Simulation summary

* Al(NMe2)3 adsorbed on hydroxylated monoclinic HfO2(-111), with 2.3 terminal OH and 2.3 bridging OH per nm², adsorbed without dissociation, 0.76/nm²: r2SCAN+rVV10 (remark: not checked against measurements; counts from the monomer, though the vapour can be largely dimers) adsorbate binding energy Eb (more negative = stronger binding) -3.57 eV
* LiF(100), reaction Li* + F* + CH3OH(g) → Li vacancy + Li(OCH3)(g) + HF(g) at a top Li atom (originally bonded to 5 F), simulation cell with a 1.18 nm² cross-section parallel to the surface: r2SCAN+rVV10 (remark: this method missed its lab check on which materials etch) total reaction energy per atom removed 4.90 eV
* gaseous SbMe2Cl: PBE0-D3(BJ) μ 2.91 D, HOMO eigenvalue -7.04 eV, calculated HOMO/LUMO gap, ΔEH-L 5.84 eV, E_ZPVE 192.9 kJ/mol, S°_298 359 J/(mol K), strongest infrared absorption peak, harmonic wavenumber 351 cm-1
* acetone adsorbed on Ru(0001), with a quarter layer of O in hcp hollows (2×2), adsorbed without dissociation, 0.99/nm²: vdW-DF2 (remark: not checked against measurements) adsorbate binding energy Eb (more negative = stronger binding) -0.87 eV
* Si(111), with one H on each top Si atom, etch step (*Si)SiBr3 + Br(g) → *Si• + SiBr4(g) (Br• breaking the last Si-Si back bond), 1.15 nm² cell: RPBE//r2SCAN+rVV10 (remark: not checked against measurements; its electronic state is in doubt) desorption energy (E_des) of the gas-phase product -0.25 eV
* non-crystalline In–Ga–Zn oxide with [In]:[Ga]:[Zn] = 1:3:6, O atom (bonded to 1 In, 1 Ga and 1 Zn; 2.58 Å from the defect) at an O vacancy (charge 0; the missing O was bonded to 2 Ga and 1 Zn; nearest metals Ga at 1.3 Å, Ga at 1.3 Å, Zn at 3.0 Å, Zn at 3.0 Å and Zn at 3.5 Å): HSE06 on r2SCAN geometries (remark: such values missed their lab check; a learned potential made the glass; includes a lasting rearrangement of the glass) ¹⁷O quadrupolar coupling constant C_Q 4.67 MHz
* 4H-SiC (P6_3mc), diffusion of interstitial Cu, path: the lowest for long-range travel, charge +1: HSE06 hybrid DFT (remark: not checked against measurements) migration energy ΔEm 1.69 eV
* CdPd5Se (P4/mmm), r2SCAN-relaxed structure: r2SCAN with spin–orbit coupling + Boltzmann transport with a constant mean free path (remark: not checked against measurements) transverse orbital magnetoresistance Δρ/ρ at Bλ = 100 T nm (averaged over three axes) 1.5 %, transverse orbital magnetoresistance Δρ/ρ at Bλ = 1000 T nm (averaged over three axes) 42 %, longitudinal orbital magnetoresistance Δρ/ρ at Bℓ = 100 T nm, averaged over three axes 0.48 %, longitudinal orbital magnetoresistance Δρ/ρ at Bℓ = 1000 T nm, averaged over three axes 17 %
* isolated neutral Ru–Hg atom pair, lowest-energy state found, with respect to the isolated atoms: scalar-relativistic Hartree-Fock (remark: not checked against measurements) pair potential V(r) at r = 2.6 Å 0.491 eV
* a-InGaZnO4 model prepared by cooling at 270 K/ps, In atom (with a share of the trapped electrons; neighbours O at 2.09, 2.13 and 2.36 Å; nearest metal In at 2.74 Å; 2.5 Å from the defect) at an O vacancy holding one H (charge -1; as H on metal; the missing O was bonded to 2 In and 2 Zn; nearest metals Zn at 1.9 Å, In at 2.0 Å, In at 2.5 Å, Zn at 2.8 Å and In at 3.5 Å): LAK on r2SCAN geometries (remark: such values missed their lab check, which had only other elements; a learned potential made the glass; metals trap two of the electrons, and in HSE06 such forms are almost never as stable as charge +1; includes a lasting rearrangement of the glass) ¹¹⁵In quadrupolar coupling constant C_Q -416 MHz, quadrupolar asymmetry 0.79
* gaseous Zr(SiH3)Cl3, name: trichloro(silyl)zirconium: ωB97X-D3(BJ) zero-point vibrational energy 0.761 eV, min. harmonic vib. freq. 70 cm-1, highest ν_harm 2227 cm-1
* gaseous VMe3, name: trimethylvanadium: PBE0-D3(BJ)//ωB97X-D3(BJ) (remark: not checked against measurements) IE_v 7.90 eV, IE_ad (rearranged cation structure) 6.48 eV, vertical electron affinity 0.78 eV, adiabatic electron affinity 1.04 eV, anion VDE 1.25 eV
* vacancy at a Se site in free-standing monolayer puckered SnSe: dielectric-dependent range-separated hybrid r2SCAN (remark: such values missed their lab check) charge-state transition level (+/0) referenced to the VBM 0.74 eV, donor ionization energy (+/0) 1.45 eV, position of the +1/0 defect transition level relative to E_vac -4.34 eV
* single Mo atom on freestanding monolayer h-BN with a tetravacancy (one B and its three nearest neighbours missing), adatom binding site, substrate supercell of 68 atoms: r2SCAN+rVV10 HOMO energy relative to the vacuum level on the atom's side -4.15 eV, E_LUMO vs. vacuum level on the side with the atom -2.68 eV
* CoMoB (Pnma), crystal structure from r2SCAN, cell edges b, a, c in order of increasing length: r2SCAN + Boltzmann transport with a constant mean free path (remark: this method missed its lab check; the bands' parts of the mean Hall coefficient nearly cancel, so unequal scattering could change even its sign) ordinary RH at 295 K (H ∥ a, low-field limit, negative if electron-like) 7.64 ×10⁻¹⁰ m³/C, weak-field ordinary Hall coefficient at 295 K with the magnetic field along the b axis 8.52 ×10⁻¹⁰ m³/C, ordinary Hall coefficient R0 in the low-field limit (T = 295 K, H ∥ c, negative for electrons) -1.28 ×10⁻¹⁰ m³/C, directionally averaged low-field Hall coefficient R0 at T = 295 K 4.96 ×10⁻¹⁰ m³/C
* monoclinic (P21/c) ZrO2, clamped to the polar phase's (101) plane at -1% biaxial strain, in its own lowest orientation: r2SCAN meta-GGA (remark: not checked against measurements; the monoclinic phase is strongly distorted) minimum pseudocubic lattice parameter 5.021 angstrom, intermediate pseudocubic lattice constant 5.203 angstrom, longest pseudocubic lattice parameter 5.512 angstrom
* H interstitial defect in the vicinity of the monoclinic HfO2(001)/a-SiO2 interface, 1.5 Å from interface 1 in a-SiO2, bonded to 1 O for q = +1 and to 1 Hf + 1 Si for q = -1: HSE06 hybrid DFT (remark: one site in one model) net spin magnetic moment in charge state -1 0.00 μB, shortest bond length of the H atom, to Si, charge state -1 1.53 angstrom, partial charge of the hydrogen atom from intrinsic atomic orbitals, charge state -1 -0.23 e
* Ir(111) slab with a p(2×2) array of O adatoms in threefold fcc positions (¼ monolayer), N atom (bonded to 3 Ir of the surface) of adsorbed atomic N, surface coverage 0.98 nm⁻²: RPBE ΔSCF on r2SCAN+rVV10 geometries N 1s binding energy (referenced to the Fermi level, calibrated to one measured line) 397.23 eV
* epitaxial In0.5Al0.5As on In0.5Ga0.5As(001) with no misfit strain relaxation, mean line of the regular Ga atoms inside the In0.5Ga0.5As in a stack: PBEsol ΔSCF on HSE06 geometries (remark: one small model of the interface; the alloy is an ordered stand-in) Ga 2p BE shift with respect to GaCl3 vapour (energy zero: In0.5Ga0.5As valence band maximum for the solid, vacuum level for the vapour) -9.05 eV
* gas-phase dissociative ionization e⁻ + MnCp(OH) → MnCp + OH⁺ + 2 e⁻: r2SCAN-D4//ωB97X-D3(BJ) (remark: not checked against measurements) thermodynamic energy threshold E_thr at 0 K 17.02 eV
* C54 TiSi2, diffusion of interstitial F, path: the lowest for long-range travel along one line: RPBE (remark: not checked against measurements) migration energy ΔEm 0.24 eV
* OH-terminated a-WO3 (4.1 OH/nm²) as a model for tungsten native oxide, reaction Mo(C6H6)2 → Mo(C6H6)* + C6H6, A = 1.46 nm², P = 10 Pa: transition-state theory on r2SCAN+rVV10 (remark: this method missed its lab check on sticking probabilities; a lower path may exist; a structure isn't fully relaxed; an upper limit; from a constrained structure, not a true saddle; may be too low, as electrons probably enter the slab's coarsely sampled conduction band; one patch of a glass that a learned potential made; with estimated vibrations) log10 γ (γ = reaction probability per collision) at 250 °C -3.0
* layered hexagonal (held flat) AlN with Lu on 8.33% of the cation sites, clamped to the wurtzite phase's (0001) plane at +3% biaxial strain, one quasi-random Al44Lu4N48 cell: DFT-LDA (remark: not checked against measurements) energy relative to the wurtzite film 160.9 meV per formula unit
* low quartz (SiO2), Ge on the Si site paired with N on the O site (Ge(Si)–N(O)), q = 0, S = 1/2, approximately C1 symmetry: PBEsol on HSE06 geometries summed spin population Σρ(Ge) 0.00 electrons, summed spin population Σρ(N) 0.84 electrons, summed spin population Σρ(O) 0.15 electrons, summed spin population Σρ(Si) 0.01 electrons